## CdZn3Se2Te2 (P3m1), (11-20) surface, 6.3 Å film
rMS-RPBEl results
EA: 3.4 eV

## AlIn4P4As (#44), Si_In (site 3 of 4), sublattice concentration 1/20
HSE06 results
calculated width of the largest electronic gap close to EF: 1.485 eV
calculated E_LUMO − E_HOMO: 0.000 eV

## GaZn2Ag9 (#123), Cd_Zn, sublattice concentration 1/4
HISS results
near-Fermi-level density of states (DOS, window half-width ≈ 0.4 eV): 0.240 states/eV per atom

## Sn2YCa (#123)
PBEsol results
near-Fermi-level density of states (DOS, window half-width ≈ 0.4 eV): 0.599 states/eV per atom

## Fe2BaF8 (#5), O_F (site 2 of 4), sublattice concentration 1/24
HSE06 results
calculated width of the largest electronic gap close to EF: 3.955 eV
calculated E_LUMO − E_HOMO: 3.955 eV
total spin moment ms of the cell: 1 μB
largest on-site spin moment: 4.227 μB

## NiLaGe2 (#62)
HSE06 results
remark: doubtful: it includes the strain energy of another functional's geometry
formation energy: -0.8 eV/atom

## AlHf3N (#63)
GAM results
near-Fermi-level density of states (DOS, window half-width ≈ 0.4 eV): 0.486 states/eV per atom

## Ga3Mo (#136)
r2SCANh results
calculated width of the largest electronic gap close to EF: 0.629 eV
calculated E_LUMO − E_HOMO: 0.629 eV

## Ag4Pd5 (#139), neutral V_Ag, 27-site supercell
r2SCAN results
average outward movement of the atoms coordinating the defect site: -0.034 Å
maximum atomic displacement in the host lattice: 0.065 Å

## Ta2BaKO6 (#139), N_O, sublattice concentration 1/18
PBEsol results
substitution energy: 2.8 eV

## (110) TbPo surface (#225), 9.0 Å thick film
HSE06 results
remark: doubtful: it includes the strain energy of another functional's geometry
surface energy per unit area: 0.5 J/m^2

## Zn4Cu2La (#139)
MACE-MPA-0 (machine-learned potential) results
bulk modulus K: 77 GPa